At the vdW-DF-cx level, calcium at the strontium position (CaSr) in tetragonal SrHfO₃ (I4/mcm) (1 of 6 replaced) (remark: doubtful: it includes the strain energy of another functional's geometry) shows a substitution energy of 0.42 eV. At the DFT (LDA) level, cinnabar (HgS) (P3₂21) shows a theoretical smallest direct gap of 0.962 eV. Experiment gives it a band gap of 2.0 eV (red form). According to DFT-r2SCAN, C2 Mo1 Si1 (P3m1) has a density of states within about 0.4 eV of the Fermi level of 0.385 states/eV per atom. According to DFT-PBEsol, K substituting for Rb in vacancy-ordered double perovskite Rb2SnBr6 (Fm-3m) (1 in 8) has a substitution energy of 0.18 eV. According to DFT-PBE, an Al1 In1 O3(001) slab (C2/m) (film thickness 11.7 Å) has an ionization potential of 6.33 eV. According to PW91, a C3 Si1(112̄0) slab (R3m) (film thickness 4.3 Å) (remark: doubtful: it includes the strain energy of another functional's geometry) has a surface energy of 1.94 J/m². At the DFT-PBEsol level, Ge5 Sb4 Sn3 (P2) shows a density of states within about 0.4 eV of the Fermi level of 0.456 states/eV per atom. At the r²SCAN+D3(BJ)-ATM level, a Ge1 Hf1 Si3 Ti1(100) slab (C2) (film thickness 4.3 Å) shows a work function of 4.12 eV.